4H-SiC, defect pair of Mg substituting for Si and B substituting for Si (Mg_Si–B_Si), 4H polytype, charge -1, spin 1, on the quasi-cubic site of Si and the quasi-cubic site of Si, about C1 symmetry, nucleus: C with 3 Si at 1.83 Å and 1 Mg at 2.09 Å, 3.6 Å from the atom with the most spin
functional: r2SCAN on HSE06 geometries
remark: the ground state is unsure; in a test radical the isotropic part was over 25% off the all-electron value
¹³C Fermi contact term a: 8.25 MHz
anisotropic ¹³C HFC A_aniso (A∥ = A_iso + 2A_aniso): 5.41 MHz